Calculated properties

PET-MAD (a learned potential) run on O/Ni(111) (ε = +3%) finished: O adsorption energy at 1/4 ML coverage = -3.72 eV, energy of adsorption of additional oxygen from 1/4 up to 1/2 monolayer coverage = -2.91 eV, O adsorption energy (θ = 1/2 → 1 ML) = -1.30 eV, ν⊥(O) at 1/4 ML = 509 1/cm